Calculated properties

Be2SnGeP4 (I-4), -0.5% biaxial strain in the (001) plane by HSE06 → calculated band gap E_g 1.6 eV
Ti₄ZnInN₂ (P6̄m2), -3% uniaxial strain along [1-100] by LDA (VWN) → average DOS within approximately ±0.2 eV of the Fermi level 0.493 states/eV per atom
CsRbBr₄ (C2/m) by r2SCAN (remark: doubtful) → hole effective mass m_h* harmonically averaged over directions 1.160 m_0
Cs₃RbLi₂P₂ (Pm), +3% uniaxial strain along [100] by r2SCAN → unit cell dimension a 6.761 Å, b lattice parameter 6.299 Å, lattice constant c 6.858 Å, mass density 3.342 g/cc, mean nearest-neighbour (NN) spacing 3.033 Å, shortest Cs–neighbor distance in the first coordination shell 3.640 Å
TiPtHg (P4/nmm), on the lattice of TiPtAu by HSE06 → calculated band gap E_g 0.0 eV
ZrHfTiO (Immm) by BLYP → average volume per atom 17 Å^3/atom
V₂NiCu (P4/mmm) by PBEsol → orientationally averaged ρλ figure of merit 6.637 10⁻¹⁶ Ω m², bulk resistivity × MFP, basal plane 5.837 10⁻¹⁶ Ω m², ρ_0 × λ (∥ c) 9.142 10⁻¹⁶ Ω m², VRH Poisson's ratio 0.345, speed of sound (longitudinal, polycrystalline) 6.161 km s⁻¹, aggregate shear-wave velocity V_S 2.995 km s⁻¹
Ca₆SeS₅ (C2/m) by PET-OMAD-S (machine-learned potential) → θ_D^el 425.3 K
Mg2CoSn (P63/mmc), +2% uniaxial strain along [11-20], other dimensions held by BLYP → average DOS within approximately ±0.2 eV of the Fermi level 0.595 states/eV per atom
HfRu2Sb2 (I4/mmm) by WC → average DOS within approximately ±0.2 eV of the Fermi level 0.486 states/eV per atom
Bi₃GaO (Pm3̄m) by PBEsol → average DOS within approximately ±0.4 eV of the Fermi level 0.708 states/eV per atom, frequency of the highest optical mode at Γ in the computed cell 256.1 cm⁻¹
Pb4HgSTe4 (R-3m) by r2SCAN → hole effective mass m_h* harmonically averaged over directions 0.640 m_0
LiICl2 (P63/mmc) by r²SCAN+D3(BJ)-ATM (remark: doubtful) → low-frequency dielectric constant 13
InSbTeO6 (P312) by PBEsol (remark: without LO-TO splitting) → top zone-centre optical mode 629 cm⁻¹
La₂SbSe (R3̄m) by OFR2 → enthalpy of formation -1.8 eV/atom
SnGe2O6 (Ima2), on the lattice of SnSi2O6 by r2SCAN → mean nearest-neighbour (NN) spacing 1.745 Å, average distance from the Ge site to its 4 nearest neighbors 1.728 Å